GGA-PBEsol run on AuSnSb (space group F-43m), Ge_Sb center, site fraction 1/8 finished: density of states within about 0.4 eV of the Fermi level = 0.406 states/eV per atom
GGA-PBEsol run on U2RuC2 (space group I4/mmm), N_C center, site fraction 1/10 finished: lattice constant a = 3.398 Å, lattice constant c = 12.29 Å, mean distance from the doped site to its 6 nearest neighbours = 2.343 Å, change in volume per atom = -0.134 %
GGA-PBEsol run on HfTiMn4 (space group F-43m), neutral Hf_Ti center, relative to the pure elements, supercell of 24 atoms finished: formation energy = 0.09 eV
evGW0@r²SCAN run on cubic BN, Ga_B center, site fraction 1/27 finished: theoretical widest gap near the Fermi level = 5.873 eV, theoretical gap between filled and empty levels = 5.873 eV [lab value: undoped BN (cubic, F-43m): band gap 6.4 eV]
HSE run on Ti5Ir6Zn (space group Immm), (001)-oriented surface, film thickness 6.2 Å finished: density of states within about 0.2 eV of the Fermi level = 0.710 states/eV per atom
GGA-PBEsol run on Cu4ZnCdGe2Se8 (space group Amm2) finished: energy of mixing from Cu2ZnGeSe4 and Cu2CdGeSe4 in the Fmm2 structure = 3.172 meV/atom
HSE run on Sc2InAlN4 (space group Cmmm) finished: theoretical widest gap near the Fermi level = 2.067 eV, theoretical gap between filled and empty levels = 2.067 eV
GGA-PBEsol run on PdAu9Ag2 (space group P4/mmm), neutral Au vacancy (site 3 of 4), 24-atom cell finished: density of states within about 0.4 eV of the Fermi level = 0.298 states/eV per atom